{"compound": "Ir(111)-(2×2)-O (θ = 1/4, fcc sites)", "system": "surface Ir atom (bonded to O and 9 Ir, and to C of the adsorbate; 1.1 Å below the adsorbate-free surface's top heavy atom) beside intact adsorbed Co(CO)3(NO), adsorbed at a surface density of 0.98 × 10¹⁴ per cm²", "method": "PBEsol ΔSCF on r²SCAN+rVV10 geometries", "remark": "its lab check passed, but had no case like this; partly dissociated, with a bond stretched by over 18%; at best metastable, as a reacted form is lower", "EB(Ir 4f7/2) (EF = 0, calibrated to one experimental line) [eV]": 60.82, "ΔBE(Ir 4f7/2) vs. the substrate peak [eV]": 0.02}